## Nb3Pb on 6H-SiC(000-1)
r2SCAN with HSE06 band edges results
remark: this method failed its lab check
electron barrier height: 1.50 eV
hole barrier height: 1.41 eV

## Cmcm BaPd(010) on Pnma LaYO3(100)
r2SCAN+rVV10 results
shortest film–substrate distance: 2.55 Å
interfacial dipole energy: -0.26 eV

## CuTe(001) (Pmmn) on top of InGaN2(010) (Pmc2_1) [wurtzite (10-10)]
r2SCAN+rVV10 with HSE06 band edges results
remark: this method failed a lab check: a barrier's change between two metals on one substrate
electron barrier height: 0.69 eV
hole barrier height: 0.90 eV

## BeS(110) (F-43m) grown on HfS3(001) (P2_1/m)
r2SCAN+rVV10 results
work of separation: 0.30 J m-2
shortest film–substrate distance: 2.89 Å
interfacial dipole energy: 0.71 eV

## CdSe(100) (F-43m) grown on Ga2Te5(121) (I4/m)
r2SCAN+rVV10 results
work of separation: 0.40 J m-2
shortest film–substrate distance: 2.49 Å
interfacial dipole energy: -0.11 eV

## ScAlN2(010) (Pmc2_1) [wurtzite (10-10)] grown on ZnV2O6(001) (C2/m)
r2SCAN+rVV10 results
work of separation: 2.13 J m-2
shortest film–substrate distance: 1.89 Å
interfacial dipole energy: -2.14 eV

## Fd-3m Ge(100) on P-42m AgIn5Se8(001)
r2SCAN+rVV10 with HSE06 band edges results
valence band lineup (film measured from the substrate): 0.65 eV
conduction band lineup (film measured from the substrate): 0.14 eV

## C(110) (Fd-3m) with a PbSe(110) (Fm-3m) overlayer
r2SCAN+rVV10 with HSE06 band edges results
valence band lineup (film measured from the substrate): 1.27 eV

## junction between Al0.125Ga0.875Sb and In0.1875Al0.8125As0.3125Sb0.6875 on InAs(001)
HSE06 with spin–orbit coupling results
conduction band lineup (second layer measured from the first layer): 0.270 eV
valence band lineup (first layer measured from the second layer): 0.467 eV
computed energy gap of the first layer: 0.733 eV
computed energy gap of the second layer: 1.470 eV

## V2GaC(0001) (P6_3/mmc) grown on Ba2ZrO4(001) (I4/mmm)
r2SCAN+rVV10 results
remark: this method failed a lab check: work of separation
work of separation: 1.04 J m-2

## AlInP2(112) (P-4m2) [zincblende (110)] with a MnF2(100) (P4_2/mnm) overlayer
r2SCAN+rVV10 with HSE06 band edges results
valence band lineup (film measured from the substrate): -1.56 eV
conduction band lineup (film measured from the substrate): 1.07 eV

## junction between In0.625Al0.1875Ga0.1875P and AlAs0.1875P0.8125 on GaAs0.8125P0.1875(001)
HSE06 with spin–orbit coupling results
conduction band lineup (second layer measured from the first layer): -0.434 eV
valence band lineup (first layer measured from the second layer): 0.329 eV
computed energy gap of the first layer: 2.040 eV
computed energy gap of the second layer: 1.935 eV

## ScH2 on diamond(111)
r2SCAN with HSE06 band edges results
remark: this method failed its lab check
electron barrier height: 4.24 eV
hole barrier height: 1.06 eV

## amorphous-SiO2/mostly crystalline HfO2 interface with an oxide layer of V and Y in a 50:50 ratio at a dose of 3.6×10¹⁴ cations per cm²
r2SCAN with HSE06's opening results
remark: a learned potential made the glass; this method failed its lab check
computed slab Eg: 3.471 eV

## a-Zr0.6Al0.4O1.1N0.47/GaN interface
r2SCAN with hybrid band edges results
remark: a learned potential made the glass; this method failed a lab check: barrier for electrons
conduction band lineup (insulator measured from the semiconductor): 0.789 eV

## Gd3GaO6(110) (Cmc2_1) grown on GaSb(110) (F-43m)
r2SCAN+rVV10 results
work of separation: 0.51 J m-2
shortest film–substrate distance: 1.94 Å
interfacial dipole energy: -1.04 eV

## V3Ge on Ge(100)
r2SCAN meta-GGA results
interfacial energy γ: 1.04 J m-2

## ZnGa2O4(111) (Fd-3m) with a GeO2(10-10) (P3_121) overlayer
r2SCAN+rVV10 with HSE06 band edges results
valence band lineup (film measured from the substrate): -1.37 eV
conduction band lineup (film measured from the substrate): -0.35 eV

## junction between Zn0.4375Mg0.5625Te and CdS0.3125Te0.6875 on CdS0.3125Te0.6875(001)
HSE06 with spin–orbit coupling results
conduction band lineup (second layer measured from the first layer): -1.066 eV
valence band lineup (first layer measured from the second layer): -0.213 eV
computed energy gap of the first layer: 2.430 eV
computed energy gap of the second layer: 1.151 eV

## LaAlO3(0001) (R-3c) with a MgB9N(0001) (R-3m) overlayer
r2SCAN+rVV10 with HSE06 band edges results
valence band lineup (film measured from the substrate): 2.49 eV
conduction band lineup (film measured from the substrate): -0.40 eV

## junction between Al0.0625Ga0.9375As0.0625Sb0.9375 and In0.3125Al0.6875As0.375Sb0.625 on GaSb(110)
HSE06 with spin–orbit coupling results
conduction band lineup (second layer measured from the first layer): 0.306 eV
valence band lineup (first layer measured from the second layer): 0.429 eV
computed energy gap of the first layer: 0.548 eV
computed energy gap of the second layer: 1.283 eV

## TiIr3 on ZnTe(001)
r2SCAN meta-GGA results
interfacial energy γ: 1.05 J m-2

## a-ZrO2 covered by largely disordered La3Y, interfacial oxygen 7 nm⁻²
r2SCAN with HSE06 band edges results
remark: a learned potential made the glass; doubtful
hole barrier height: 4.392 eV

## ZnS(110) (F-43m) with a Si(110) (Fd-3m) overlayer
r2SCAN+rVV10 with HSE06 band edges results
valence band lineup (film measured from the substrate): 1.69 eV
conduction band lineup (film measured from the substrate): -0.60 eV
experiment: the interface of Si with ZnS: valence band offset = 0.7 eV (in size, (111) face)

## Ta(100)–single-layer GaSe interface
r2SCAN+rVV10 with HSE06 band edges results
remark: the sheet didn't stay whole; this method failed a lab check: a barrier's change between two contacts, against spectra
electron barrier height: 1.876 eV
hole barrier height: 1.112 eV

## amorphous Ta0.8Hf0.2O2.4 on monolayer WSe2
r2SCAN with hybrid band edges results
remark: a learned potential made the glass; this method failed its lab check
conduction band lineup (insulator measured from the semiconductor): 0.631 eV
valence band lineup (semiconductor measured from the insulator): 3.361 eV

## amorphous Ga0.9Ti0.1O1.13N0.28 on GaAs
r2SCAN meta-GGA results
remark: a learned potential made the glass; this method failed its lab check
insulator density: 4.948 g cm⁻³
insulator ε∞: 4.007

## NiSi on 3C-SiC(100)
r2SCAN with HSE06 band edges results
remark: this method failed its lab check
electron barrier height: 0.50 eV
hole barrier height: 1.72 eV

## NbS on GaN(000-1)
r2SCAN meta-GGA results
interfacial energy γ: 0.88 J m-2

## AlAs(110) (F-43m) grown on BeTe(110) (F-43m)
r2SCAN+rVV10 results
work of separation: 1.52 J m-2
shortest cross-interface distance d_min: 2.22 Å
dipole at the interface: 0.05 eV

## R-3m RbDyS2(10-11) on P42/mnm SnO2(100)
r2SCAN+rVV10 results
work of separation: 0.66 J m-2
shortest film–substrate distance: 2.32 Å
interfacial dipole energy: -2.16 eV

## CuMnAs(100) (P4/nmm) on top of AgCu2PS4(010) (Pmn2_1)
r2SCAN+rVV10 with HSE06 band edges results
remark: this method failed a lab check: a barrier's change between two metals on one substrate
electron barrier height: 1.55 eV
hole barrier height: 0.94 eV